| Formula | Symmetry | Case | Functional | Remark | Result |
|---|---|---|---|---|---|
| (001)-oriented perovskite CaNbO3 surface | - | thickness t = 5.5 Å | DFT (r2SCAN) | - | density of states N(E) averaged over approximately EF ± 0.2 eV 0.378 states/eV per atom |
| Pb8Sn2Se6TeS3 | Pm | - | SOGGA | - | volume per atom 27.2 Å³ per atom |
| tetragonal Al2SbBi | I-42d, no. 122 | - | hybrid DFT (HSE06) | - | volume per atom 30.6 Å³ per atom |
| hexagonal Pd6SnSb2 (palladium tin antimonide) | P-62m, no. 189 | (10-10) surface, thickness t = 12.9 Å | DFT (r2SCAN) | - | ⟨dNN⟩ 2.676 Å; distance between the top and bottom atomic planes of the slab 10.85 Å; minimum distance between any two atoms 2.595 Å |
| monoclinic Mg2RuCoSb2 (magnesium ruthenium cobalt antimonide) | C2/c, no. 15 | neutral Ru(Sb) defect, 24-atom supercell | DFT (r2SCAN) | - | density of states N(E) averaged over approximately EF ± 0.4 eV 0.520 states/eV per atom; spin polarization near EF 4.52 %; net spin magnetization integrated over the cell 4.601 μB; maximum local spin moment 1.275 μB |
| cubic intermetallic MgScCu2 | Fm-3m, no. 225 | Cd(Mg) defect, 1 of 8 replaced | vdW-DF2 | doubtful: it includes the strain energy of another functional's geometry | substitution energy 0.24 eV |
| Ti2NbRu3 | - | (110) film, about 9 Å thick ({110} on the underlying cubic axes) | HISS | - | work function φ 4.71 eV |
| orthorhombic intermetallic Ti6RhCu | Fmmm, no. 69 | Ni(Cu) defect, 1 of 4 replaced | DFT (r2SCAN) | - | density of states N(E) averaged over approximately EF ± 0.4 eV 1.000 states/eV per atom |
| monoclinic Ge4N4SO | Cm, no. 8 | - | DFT (r2SCAN) | - | volume per atom 14.6 Å³ per atom |
| YHfP2 | - | (11-20) film, about 8 Å thick (on the ordered crystal's own axes), with Dy for the outermost Y | DFT-PBEsol | - | magnetic moment per atom 0.57 μ_B/atom |
| tetragonal Ni7GaAs2 (nickel gallium arsenide) | I4/mmm, no. 139 | (100) surface, thickness t = 3.6 Å | DFT (LDA) | doubtful: it includes the strain energy of another functional's geometry | surface energy σ 1.96 J/m² |
| Pt2NiAg | - | (11-20) film, about 8 Å thick, with Zn for the outermost Ag | DFT (r2SCAN) | - | density of states N(E) averaged over approximately EF ± 0.2 eV 0.704 states/eV per atom; spin polarization near EF -48.50 %; maximum local spin moment 1.066 μB |
| trigonal AlInSi2S6 | P312, no. 149 | - | HSE06+D3 | - | modulus of rigidity (Hill average) 17.19 GPa; isotropic Young's modulus in the Voigt–Reuss–Hill (VRH) scheme 43.62 GPa; excess enthalpy over a mechanical mixture of P-31m InSiS3 and P-31m AlSiS3 7.912 meV/atom; Hill-averaged Poisson ratio 0.268 |
| trigonal Cd6S2Se3Te | P31m, no. 157 | - | PBEsol+D3(BJ) | - | orientationally averaged effective hole mass (harmonic average) 0.181 mₑ |
| monoclinic BaLaCuS3 (barium lanthanum copper sulfide) | P21/m, no. 11 | (010) surface, thickness t = 4.1 Å | DFT (r2SCAN) | - | ⟨dNN⟩ 2.546 Å; distance between the top and bottom atomic planes of the slab 3.512 Å; minimum distance between any two atoms 2.232 Å |
| monoclinic Nb9Te17Se | Cm, no. 8 | - | DFT (r2SCAN) | - | lattice constant a 15.08 Å; unit cell dimension b 11.05 Å; cell length c 9.566 Å |